According to DFT (PBEsol), NaPSeTe (R3m) has a single-crystal elastic constant C33 of 62.62 GPa, a single-crystal elastic constant C44 of 19.62 GPa, a Poisson's ratio (Hill) of 0.258, a polycrystalline P-wave velocity of 4.043 km/s, an isotropic aggregate V_S of 2.308 km/s and an elastic-constant Debye temperature T_D of 266.0 K.
According to DFT (PBEsol), RuNi (P4/mmm) (in the NiFe lattice) has a single-crystal elastic constant C33 of 567.5 GPa, a single-crystal elastic constant C44 of 275.6 GPa, a maximum spin magnetic moment on a single atom of 0.000 μB, a Poisson's ratio (Hill) of 0.318, a polycrystalline P-wave velocity of 7.549 km/s and an isotropic aggregate V_S of 3.901 km/s.